Computed values

Bi3SbTe6 [R-3m], Sn(Te), ordered alloy, Wyckoff position 6c coordinated by 3 Bi atoms at 3.07 Å on average / r2SCAN+rVV10 with HSE06 band edges (remark: such peaks were too low in GaN; this method missed its lab check on levels) / emission peak energy for radiative electron capture in charge state +4 0.28 eV
ferroelectric LiNbO3, Ag(i) / r2SCAN with HSE06 band edges (remark: a lower state may be missing; a charge may not be stable; the guest may have taken a host atom's site; such peaks were too low in GaN) / emission peak energy for radiative electron capture in charge state +2 2.02 eV
indium aluminum phosphide InAlP2 [P-4m2], Nb(In) / r2SCAN with HSE06 band edges (remark: such peaks were too low in GaN) / emission peak energy for radiative electron capture in charge state +1 1.18 eV
ZrSiO4 [I41/amd], W on Zr's site / r2SCAN with HSE06 band edges (remark: such peaks were too low in GaN) / emission peak energy for radiative electron capture in charge state +2 2.93 eV
gallium aluminum phosphide Ga3AlP4 [P-43m], Fe(Al), ordered alloy / r2SCAN with HSE06 band edges (remark: such peaks were too low in GaN; this method missed its lab check on levels) / emission peak energy for radiative electron capture in charge state 0 1.10 eV
scandium aluminum nitride ScAl7N8 [Cm], Au(Al), atomically ordered alloy, substitution at the 2a Wyckoff site, 4 neighbouring N atoms, average site–N distance 1.91 Å / r2SCAN with HSE06 band edges (remark: such peaks were too low in GaN) / emission peak energy for radiative electron capture in charge state -1 2.16 eV
PbZrO3 [Pbam], N on O's site, on the 4f site with 2 Zr neighbours at a mean 2.05 Å / r2SCAN with HSE06 band edges (remark: such peaks were too low in GaN; this method missed its lab check on levels) / emission peak energy for radiative electron capture in charge state 0 2.06 eV
Ge4SeS3 [P-1], Ru on Ge's site, an ordered alloy, on the 2i site with 3 S neighbours at a mean 2.44 Å / r2SCAN+rVV10 with HSE06 band edges (remark: a charge may not be stable; such peaks were too low in GaN) / PL peak position for radiative hole capture by the -1 charge state 0.61 eV
Al8SbAs7 [F-43m], interstitial Ti, an ordered alloy / r2SCAN with HSE06 band edges (remark: a lower state may be missing; such peaks were too low in GaN) / emission peak energy for radiative electron capture in charge state +2 0.98 eV
gallium aluminum arsenide Ga7AlAs8 [F-43m], Sr(Al), ordered alloy / r2SCAN with HSE06 band edges (remark: such peaks were too low in GaN; this method missed its lab check on levels) / emission peak energy for radiative electron capture in charge state 0 0.74 eV